| formula | symmetry | theory | remark | alloy formation enthalpy from the C2/m parent compounds Cs2KLa3Te6 and Cs2KLa3Se6 [meV atom⁻¹] |
|---|---|---|---|---|
| Cs2KLa3TeSe5 | No. 8 | HISS+SOC | doubtful: it includes the strain energy of another functional's geometry | 5.602 |